Simulation summary

[r²SCAN+rVV10] monoclinic NaAgTeSe3 (P21/m): occupied Se 4p band centre relative to the VBM = -2.42 eV
[r²SCAN+rVV10] cubic Cs2TlRhBr6 (Fm-3m): occupied Rh 4d band centre relative to the VBM = -1.64 eV, number of 4p electrons per bromine atom in filled states = 5.4, occupied Br 4p band centre relative to the VBM = -1.90 eV
[r²SCAN] monoclinic Ga2Se2S (Cc): occupied S 3p band centre relative to the VBM = -1.98 eV
[r²SCAN+rVV10] orthorhombic KYCdSe3 (Cmcm): occupied Se 4p band centre relative to the VBM = -1.68 eV
[r²SCAN+rVV10] cubic Rb2LiSbBr6 (Fm-3m): occupied Br 4p band centre relative to the VBM = -2.05 eV
[r²SCAN+rVV10] monoclinic RbKSiSe3 (C2/m): occupied Se 4p band centre relative to the VBM = -1.62 eV
[r²SCAN+rVV10] orthorhombic Sc3AlTe6 (Cmc21): occupied Te 5p band centre relative to the VBM = -2.53 eV
[r²SCAN] monoclinic ordered CuAlSe1.5S0.5 (C2): occupied S 3p band centre relative to the VBM = -4.51 eV